First-principles data

LuNbSe<sub>4</sub> (space group C2/c)
functional: r²SCAN
volume: 24 Å³ per atom

Ge<sub>4</sub>SSe<sub>2</sub>Te (space group P2/m), at 3 GPa
functional: PBEsol
volume: 21 Å³ per atom

Cu<sub>2</sub>ZnCdGa<sub>2</sub>S<sub>6</sub> (space group P1)
functional: r²SCAN+D3(BJ)
volume: 19 Å³ per atom

Y<sub>2</sub>AuMg (space group Fm-3m), -2% biaxial strain in the (111) plane
functional: PBEsol
volume: 23 Å³ per atom